First-principles data

Within DFT (r2SCAN), FeGeOS (Pca21) is found to have a distance to the next valence band of its spin of 0.00 eV. monoclinic CmS2 (#14) was studied in DFT (r2SCAN), where its distance to the next valence band of its spin equals 0.00 eV. trigonal RbKHgF6 (#156) was studied in DFT (r2SCAN), where its distance to the next valence band of its spin equals 0.03 eV. Within r2SCAN+U+rVV10, monoclinic KMnICl2 (#11) is found to have a distance to the next valence band of its spin of 0.00 eV. Within r2SCAN+rVV10, rhombohedral Tl4Ce3PuSe8 (#166) is found to have a distance to the next valence band of its spin of 0.00 eV and a distance to the valence top of the other spin of 0.66 eV. Within r2SCAN+rVV10, orthorhombic CsTmCoS3 (#63) is found to have a distance to the next valence band of its spin of 0.14 eV. orthorhombic TlFeBr4 (#52) was studied in r2SCAN+U+rVV10, where its distance to the next valence band of its spin equals 0.00 eV. Within r2SCAN+rVV10, tetragonal GdErO2Br2 (#99) is found to have a distance to the next valence band of its spin of 0.04 eV. AlB12C2 (Cm) was studied in DFT (r2SCAN), where its distance to the next valence band of its spin equals 0.83 eV. Within r2SCAN+U, tetragonal Li2GeVO5 (#129) is found to have a distance to the next valence band of its spin of 0.00 eV. LaYMo2O8 (I-4) was studied in r2SCAN+U, where its distance to the next valence band of its spin equals 0.33 eV. Tl4MoF7 (C2/m) was studied in r2SCAN+U, where its distance to the next valence band of its spin equals 0.05 eV. Within r2SCAN+rVV10, KCrP2Se7 (C2) is found to have a distance to the next valence band of its spin of 0.05 eV. Within DFT (r2SCAN), trigonal CsKPuF6 (#163) is found to have a distance to the next valence band of its spin of 0.00 eV and a distance to the valence top of the other spin of 2.74 eV. monoclinic BaYb2Si3O10 (#11) was studied in DFT (r2SCAN), where its distance to the next valence band of its spin equals 0.01 eV. Within r2SCAN+U, orthorhombic MgFeScO4 (#74) is found to have a distance to the next valence band of its spin of 0.00 eV. monoclinic Rb2ZnNp2S6 (#12) was studied in r2SCAN+rVV10, where its distance to the next valence band of its spin equals 0.08 eV. orthorhombic NaCaMnO4 (#63) was studied in r2SCAN+U, where its distance to the next valence band of its spin equals 0.11 eV. tetragonal Ba2HfMoO6 (#139) was studied in r2SCAN+U, where its distance to the next valence band of its spin equals 0.00 eV. Within r2SCAN+rVV10, monoclinic Tl3La2US6 (#12) is found to have a distance to the next valence band of its spin of 0.00 eV. Within DFT (r2SCAN), hexagonal Gd2O2Se (gadolinium oxyselenide) (#194) is found to have a distance to the next valence band of its spin of 0.00 eV. BaCoNb2O8 (P-1) was studied in r2SCAN+U, where its distance to the next valence band of its spin equals 0.00 eV. Within r2SCAN+U, BaMnTeO6 (P312) is found to have a distance to the next valence band of its spin of 0.11 eV. Within r2SCAN+U, Na2Co(SeO4)2·2H2O (P-1) is found to have a distance to the next valence band of its spin of 0.09 eV.